Simulation summary

With r2SCAN, we obtain for cation–anion codoped Pca2₁ ZrO2 (V on 6.25% of cation sites, N on 3.12% of anion sites) (stress-free, one quasi-random Zr30V2O62N2 cell, uniform polarization reversal with the polar and spacer layers swapping roles) (remark: the same calculation in r2SCAN+rVV10 missed its lab check; real films switch at far lower fields) a forward intrinsic coercive field (maximum-slope estimate from the switching path) of 7.7 MV/cm and an intrinsic coercive field from max. dE/dP along the path, backward switching of 3.7 MV/cm.
Calculations on the point defect Pt_{i} in NTa2 (space group P-31m, #162) with optB86b-vdW on r2SCAN geometries (remark: not checked against measurements) yield a solution energy of Pt relative to bulk Pt of 5.48 eV.
With rev-vdW-DF2, we obtain for SiH2Cl2* → SiHCl2* + H* on Si-terminated C54-TiSi2(111) with preadsorbed CH3CH(CH3)O at 4.4 nm⁻² (1.36 nm² cell) (remark: this method missed its lab check on clean surfaces' barriers; the surface itself rearranges; the layer rearranges into a higher form than its reference, and a lower one may exist; an adsorbed state may be short-lived; the layer has a lower arrangement that the search missed; counts from the reactant's rearranged layer; the top may be too high, as its layer is in a higher form than the reactant's; the search may have missed a lower arrangement of the layer; getting through the layer probably has a higher barrier) a reverse activation barrier from the separately adsorbed products of 0.70 eV.
Calculations on the point defect Ru_{In} in bixbyite In2O3 (space group Ia-3, #206) (S6-symmetric In site, charge +2, 3 unpaired electrons, no free-carrier scattering, 1e20 defects/cm³) with r2SCAN + T-matrix and Boltzmann transport (remark: this method missed its lab check on dopants that give free carriers; the defect's scattering is probably a little low; leaves out scattering by the defect's spin or reorientation; the change in the bonds probably reaches beyond the atoms calculated) yield a LTC at 300 K with a 20 nm boundary MFP of 3.51 W m-1 K-1, a LTC at 300 K with a 100 nm boundary MFP of 5.83 W m-1 K-1 and a LTC at 300 K with a 1000 nm boundary MFP of 9.88 W m-1 K-1.
Calculations on the N_{O}–Mg_{Al} complex in alpha-Al2O3 (space group R-3c, #167) (charge +2, atom: Mg with 5 O at 1.87 to 2.13 Å and 1 N at 2.13 Å, part of the defect) with r2SCAN ΔSCF (remark: such values missed their lab check, which had only other elements; the frozen core may make Mg's shifts 10 to 20% too large) yield a Mg 2p core-level shift with respect to Mg_Al in the -1 charge state of 1.80 eV, an initial-state contribution to the Mg 2p core-level shift relative to substitutional Mg on the Al site in charge state -1 of 1.83 eV and a Mg 2p XPS shift due to final-state effects (referenced to magnesium substituting for aluminum in the -1 charge state) of -0.03 eV.
With HSE06, we obtain for the Al_{Si}–Al_{Si} complex in 4H-CSi (4H polytype, charge -1, spin 1/2, on the hexagonal site of Si and the hexagonal site of Si, about Cs symmetry, nucleus: C with 3 Si at 1.85 to 1.87 Å and 1 Al at 2.01 Å, 3.14 Å from the atom with the most spin, mean of 2 alike) an isotropic ¹³C hyperfine coupling constant of 18.5 MHz, a ¹³C anisotropic hyperfine parameter b (A∥ = a + 2b) of 16.3 MHz, a ∫(ρ↑ − ρ↓) dV over the atom's Voronoi cell of 0.155 electrons, a s-projected spin magnetization within the atom's PAW sphere of 0.005 electrons and a p contribution to the site's PAW-sphere spin magnetisation of 0.091 electrons.
Calculations on a Si atom (in Cl2Si; bonded to 2 Cl, and to 2 Ge of the surface) of the adsorbed product of the step SiCl3* → SiCl2* + Cl* (earlier: Si2Cl6 dissociates at its bond to SiCl3; SiCl3 = trichlorosilyl) on bare Ge(100), with buckled dimers (p(2×2)) (coverage 0.78 per nm²) with r2SCAN ΔSCF on r2SCAN+rVV10 geometries (remark: its lab check passed, but had no case like this; the product may have lower forms) yield a binding energy Eb of the silicon 2p3/2 level with respect to the vacuum level of the surface without adsorbates (calibrated to one measured line) of 105.91 eV.
Calculations on an O atom (bonded to 2 In and 1 Ga at 1.81 to 2.15 Å) in indium gallium oxide (amorphous, 1 In per 2 Ga) (defect-free, quenched sample 6) with r2SCAN with semicore states (remark: such values missed their lab check; a learned potential made the glass) yield a ¹⁷O quadrupolar coupling constant C_Q of -4.06 MHz.
Calculations on the reaction Ru(CH2CHCH2)2(cod)* → Ru(cyclo[CCH2CH2CHCHCH2CH2CH])(CH2CHCH2)2* + H* on Ru(0001) precovered with 7.5 CO per nm² (1.59 nm² cell, cod: 1,5-cyclooctadiene) with r2SCAN+rVV10//rev-vdW-DF2 (remark: the same calculation in rev-vdW-DF2 missed its lab check on clean surfaces' barriers; the barrier may be too high, as the path starts above the reactants' lowest state) yield an ETS − EIS, with the adsorbed reactant as initial state of 1.66 eV.
With CCSD(T)//ωB97X-D3(BJ), we obtain for the gas-phase reaction e + GaCl2(NC4H8) → NC4H8⁺ + GaCl2⁻ + e (ion-pair formation, rearranged cation) (ligand: pyrrolidino) (remark: not checked against measurements) a thermochemical reaction threshold ΔE(0 K) of 5.41 eV.
Calculations on Ag on W's site in amorphous W64B20N16 (mean over sites) with r2SCAN (remark: a learned potential made the glass) yield an Ag Bader charge of -0.17 e, a volume of the Bader basin of Ag of 14.8 Å³, a magnetic moment on Ag of 0 μ_B and a NN distance around Ag of 2.28 angstrom.
Calculations on an O atom (bonded to 2 In and 1 Zn; 2.72 Å from the defect) at interstitial H (charge -1; as H on metal; nearest metals In at 1.8 Å, In at 2.0 Å, Zn at 2.9 Å, Zn at 3.1 Å and In at 3.4 Å) in amorphous In-Zn oxide (In:Zn = 2:1) with HSE06 on r2SCAN geometries (remark: such values missed their lab check; a learned potential made the glass; usually not the lowest form at this charge) yield a ¹⁷O quadrupolar coupling constant C_Q of 6.45 MHz.
With PBE0-D3(BJ)//ωB97X-D3(BJ), we obtain for the gas-phase reaction GaH2F + H2 → GaH3 + HF (remark: the same calculation in ωB97M-V missed its lab check on activation energies) an activation enthalpy at 298 K relative to the separated reactants on the singlet surface of 88.2 kJ/mol.
With r2SCAN, we obtain for tin diffusing by the vacancy mechanism in AlRh (space group Pm-3m, #221) (starting from Sn on Rh's site and a vacancy of Rh, whose lowest pair has Sn moved to Al's site) a QB(Sn, TS) from Bader charge analysis of -0.72 e, a local magnetic moment on Sn in the transition state of 0 μ_B, a relaxation volume ΔV_rel at the transition state of 14.7 Å³, a closest Sn-Al contact in the saddle-point configuration of 2.70 angstrom and a closest Sn-Rh contact in the saddle-point configuration of 2.83 angstrom.
Calculations on the surface step Al(CH3)2ClI* → Al(CH3)ClI* + CH3* on Al-terminated ZrAl3(110) with the D0₂₃ structure with r2SCAN+rVV10//rev-vdW-DF2 (remark: the same calculation in rev-vdW-DF2 missed its lab check) yield an ETS − EIS, with the adsorbed reactant as initial state of 1.11 eV.
Calculations on osmium diffusing by the vacancy mechanism in CMo (space group P-6m2, #187) (on Mo's site, paired with a vacancy of Mo) with r2SCAN (remark: not checked against measurements) yield a solute–vacancy binding energy (positive = attractive) of 0.30 eV.